crystal & space group & system & theory & remark & result & measured \\
\hline
LaY2Fe8Ni & R3m & - & DFT (r2SCAN) & - & ΔH$_f$ 0.02 eV/atom & - \\
Ag2 Co1 Sc3 & No. 65 & - & hybrid DFT (HSE06) & - & volume 18.4 Å^3/atom & - \\
La3Au2Ag3 & P-62m & (10-10) surface, 6.4 Å film & optPBE-vdW & doubtful: it includes the strain energy of another functional's geometry & γ$_{surf}$ 1.10 J m⁻² & - \\
Co2 Ni1 Pt1 & No. 123 & neutral missing Co atom, 32-atom cell, from the pure elements & MACE-MPA-0 (machine-learned potential) & - & formation energy E$_f$ 1.30 eV & - \\
SiGeSb2Se6 & R3 & - & PET-OMat-S+D3(BJ) (machine-learned potential) & - & G$_{Hill}$ 14.87 GPa; VRH-averaged elastic modulus E 38.25 GPa; ω$_{max}$(Γ) of the simulation cell 424.1 1/cm; SiSbSe$_3$–GeSbSe$_3$ mixing energy (R-3 endmembers as reference) 0.225 meV/atom; Poisson's ratio (Hill) 0.286 & - \\
As1 Cu1 Mg1 & No. 186 & (10-10) surface plane, 7.1 Å film & hybrid DFT (HSE06) & - & calculated minimum direct energy gap 0.708 eV & - \\
RbCrI3 & C2/m & (100) surface, 13.6 Å film & HSE12 & doubtful: it includes the strain energy of another functional's geometry & γ$_{surf}$ 0.11 J m⁻² & - \\
Cu1 Pt1 Sc1 & No. 107 & (100) surface plane, 5.0 Å film & WC & doubtful & mean density of states in a window of roughly ±0.2 eV centred on E$_F$ 0.810 states/eV per atom & - \\
Cu4 Pt3 & No. 146 & - & WC & - & mean density of states in a window of roughly ±0.4 eV centred on E$_F$ 0.716 states/eV per atom & - \\
YGa3 & R-3m & - & hybrid DFT (HSE06) & - & mean density of states in a window of roughly ±0.4 eV centred on E$_F$ 0.257 states/eV per atom & - \\
V8Pt & I4/mmm & (101) surface, 11.4 Å film & MEAM (force field) & - & γ$_{surf}$ 2.69 J m⁻² & - \\
SrSnS2 & Pmc21 & O substituting for S (next to 4 Sn and 2 Sr), 1 in 16 & hybrid DFT (HSE06) & doubtful: it includes the strain energy of another functional's geometry & substitutional energy -0.67 eV & - \\
As5 Mo4 P1 & No. 8 & - & DFT (r2SCAN) & - & ΔH$_f$ -0.35 eV/atom & - \\
As1 Ir1 Sb1 & No. 14 & (001) surface plane, 14.7 Å film & SCAN & - & calculated E$_g$ 0.00 eV & bulk As1 Ir1 Sb1 (phase not stated): band gap 0.4 eV (ceramic, approximate thermal gap, sintered sample, data up to 800 K, resistivity versus temperature) \\
Ba1 Sr2 Zn4 & No. 71 & (100) surface plane, 8.8 Å film & r2SCAN+SOC & - & mean density of states in a window of roughly ±0.2 eV centred on E$_F$ 0.816 states/eV per atom & - \\
K1 P1 Pb1 & No. 186 & neutral antisite P on the Pb sublattice, 24-atom cell, from the pure elements & DFT-PBEsol & - & formation energy E$_f$ 0.60 eV & - \\